Task: estimate the HSE06 (partly with r2SCAN force constants) + T-matrix result for Ti on Si's site in 4H-SiC (P63mc) (4H polytype, quasi-cubic (k) Si site, neutral) (remark: not checked against measurements; from a small supercell, whose images affect the defect strongly).
Answer: ν_res, lowest resonant scattering frequency of phonons, sharp or broad, from phase shifts 6.3 THz

Q: What does PBEsol (partly with r2SCAN force constants) + T-matrix give for interstitial As in diamond cubic Si (Fd-3m) (charge +1) (remark: not checked against measurements; from a small supercell, whose images affect the defect strongly)?
A: The ν_res, lowest resonant scattering frequency of phonons, sharp or broad, from phase shifts is 2.5 THz.

Q: What does r2SCAN + T-matrix give for C on O's site in rutile GeO2 (P42/mnm) (charge -1, 1 unpaired electron) (remark: not checked against measurements; the defect's scattering is probably a little low; a charged defect's resonance can depend on the cell's size; leaves out scattering by the defect's spin or reorientation)?
A: The ν_res, lowest resonant scattering frequency of phonons, sharp or broad, from phase shifts is 6.2 THz.

Q: What does PBEsol (partly with r2SCAN force constants) + T-matrix give for B substituting for Ga (B_Ga) in zinc-blende gallium arsenide (charge-neutral) (remark: not checked against measurements)?
A: The ν_res, lowest resonant scattering frequency of phonons, sharp or broad, from phase shifts is 3.5 THz.

Task: estimate the PBEsol (partly with r2SCAN force constants) + T-matrix result for Y substituting for Al (Y_Al) in α-alumina (R-3c, #167) (charge-neutral) (remark: not checked against measurements).
Answer: ν_res, lowest resonant scattering frequency of phonons, sharp or broad, from phase shifts 3.7 THz